Simulation summary

| compound | symmetry | system | functional | remark | result | lab value |
|---|---|---|---|---|---|---|
| cubic Ni4 O8 Si1 Ti1 | F-43m, cubic | - | PBE+U | - | max. atomic spin moment m_s 1.788 Bohr magnetons | - |
| trigonal ordered Si0.5Ge0.5 | P3m1, trigonal | - | DFT-HSE06 | - | theoretical largest eigenvalue gap in the neighborhood of the Fermi level 1.175 eV; theoretical E_LUMO − E_HOMO 1.175 eV | Si0.5Ge0.5 (alloy, amorphous): optical gap = 1.45 eV (film, hydrogenated a-Si,Ge:H, about 50 at.% Ge, glow discharge, Tauc plot) |
| trigonal Mo1 S2 Se2 Ti1 | P3m1, trigonal | Se_S^{0} (next to 3 Mo), 24 atoms per supercell | DFT-r2SCAN | - | average DOS within approximately ±0.4 eV of the Fermi level 0.233 states/eV per atom | - |
| tetragonal Co3 Ru2 Si5 | P4/mmm, tetragonal | - | SevenNet-0 (machine-learned potential) | - | enthalpy of formation -0.5 eV per atom | - |
| orthorhombic In1 N3 Sc2 | Amm2, orthorhombic | Zn_In (site 1 of 2), 1 out of 4 | DFT-PBEsol | - | unit-cell edge length a 4.516 Å; unit-cell edge length b 3.707 Å; c-axis length 19.23 Å; average distance from the impurity site to the 5 nearest atoms 2.153 Å; change in average atomic volume -1.912 % | - |
| zinc-blende aluminum arsenide(110) surface | F-43m, cubic | 10.1 Å slab | HSE06@PBE | - | IP 5.7 eV | AlAs (F-43m): ionisation energy = 6 eV |
| rhombohedral Al1 In1 S3 | R-3, rhombohedral | - | HSE06@PBE | - | theoretical E_g^dir 2.396 eV | - |
| orthorhombic disilicon carbide | Imm2, orthorhombic | - | AM05 | - | average DOS within approximately ±0.4 eV of the Fermi level 0.138 states/eV per atom | - |
| tetragonal Ge3 Ir1 La1(100) surface | I4mm, tetragonal | 11.2 Å slab | DFT-PBE | - | vacuum work function 4.0 eV | - |
| pyrite-type tin dioxide(001) surface | Pa-3, cubic | 5.2 Å slab | DFT-PBEsol | - | CBM depth below vacuum 6.5 eV | SnO2 (P42/mnm): electron affinity = 4.8 eV |
| calcite-type strontium carbonate | R-3c, rhombohedral | Mg_Sr, 1 out of 8 | DFT-r2SCAN | - | energy of substitution 1.6 eV | - |
| GePtS2Se2 | - | Sb substituting for Se in a sheet, 1 in 12 | DFT-r2SCAN | doubtful | total magnetic moment per cell 0.992 Bohr magnetons | - |
| rhombohedral magnesium metasilicate(11-20) surface | R3c, rhombohedral | 4.8 Å slab | DFT-PBEsol | - | IP 6.3 eV | - |
| hexagonal ordered W0.25Mo0.75Te2 | P-6m2, hexagonal | W_Mo^{0} (site 1 of 2), 36 atoms per supercell | rev-vdW-DF2 | - | average outward displacement of the defect's nearest neighbors 0.004 Å; maximum change in position of a host atom 0.004 Å | - |
| zinc-blende gallium antimonide | F-43m, cubic | Ge_Sb, 1 out of 16 | DFT-PBE | - | unit-cell edge length a 6.187 Å; average distance from the impurity site to the 4 nearest atoms 2.497 Å; change in average atomic volume -1.506 % | - |
| wurtzite silicon carbide(10-10) surface | - | 10.7 Å layer with hydrogen surface passivation | WC | - | theoretical E_g^dir 2.947 eV | bulk SiC (3C, F-43m): smallest direct gap = 6.0 eV (298 K) |
| HfTiC2 | C2/m | - | DFT-PBE | doubtful: it includes the strain energy of another functional's geometry | enthalpy of formation -0.9 eV per atom | - |
| In3Sb3Se4S2Te3 | - | sheet | PET-MAD-S 1.6 (machine-learned potential) | - | enthalpy of formation -0.4 eV per atom | - |
| rhombohedral Pb1 S1 Sn1 Te1 | R3m, rhombohedral | V_Pb^{0}, relative to the pure elements, supercell of 28 atoms | DFT-PBEsol | doubtful | formation energy 1.0 eV | - |
| orthorhombic Al2 Ce1 La1 Si2 | Imm2, orthorhombic | - | DFT-PBE | - | unit-cell edge length a 4.272 Å; unit-cell edge length b 4.274 Å; c-axis length 14.65 Å; mass per unit volume 4.831 g/cc; mean NN distance 2.705 Å; minimum nearest-neighbour distance 2.412 Å | - |
| monoclinic ordered InSe0.75S0.25 | C2/m, monoclinic | freestanding sheet, 2 monolayers | r2SCAN+D3(BJ) | - | CBM depth below vacuum 4.4 eV | - |
| monoclinic ordered Ga0.4Al0.6As0.4Sb0.6(010) surface | Cm, monoclinic | 4.3 Å slab | DFT-PBE | - | IP 5.2 eV | - |
| trigonal ordered Hf0.5Zr0.5S2 | P-3m1, trigonal | P_S (site 2 of 4), 1 out of 24 | PBE+D3(BJ) | doubtful | total magnetic moment per cell 0.119 Bohr magnetons; max. atomic spin moment m_s 0.020 Bohr magnetons | - |
| hexagonal Mo1 N2 Ru1 | P63/mmc, hexagonal | Sn_Mo, dopant: Sn, 25% | DFT (LDA) | - | average DOS within approximately ±0.4 eV of the Fermi level 0.687 states/eV per atom | - |
| rhombohedral C2 Ta1 V1(10-10) surface | R-3m, rhombohedral | 3.5 Å slab | DFT-r2SCAN | - | surface formation energy 2.9 J m⁻² | - |
| Au3CuIn2 | P4mm | - | DFT-PBEsol | - | enthalpy of formation -0.1 eV per atom | - |
| HfTiN2 | P4/nmm | - | PET-OMAD-S (machine-learned potential) | - | enthalpy of formation -1.9 eV per atom | - |
| Sc3AlN4 | C2/m | (010) surface, 7.8 Å film | DFT-r2SCAN | - | IP 3.6 eV | - |
| Cl6 Ge1 Zn1 | - | V_Zn^{0} in a sheet, 32 atoms per supercell | WC | - | IP 7.4 eV | - |
| L10 NiPd | - | - | DFT (LDA) | - | average DOS within approximately ±0.4 eV of the Fermi level 1.532 states/eV per atom; spin polarization near the Fermi level -55.14 %; max. atomic spin moment m_s 0.784 Bohr magnetons | - |
| monoclinic ordered Ge0.1Si0.9 | Cm, monoclinic | Ge_Si^{0} (site 7 of 9), 30-atom cell, Si-rich growth conditions | DFT-PBE | - | formation energy 0.0 eV | - |
| Mg5Pb | R32 | neutral Mg vacancy (next to 9 Mg and 3 Pb), 24-atom cell, Mg-rich | TPSS | doubtful: it includes the strain energy of another functional's geometry | formation energy 0.5 eV | - |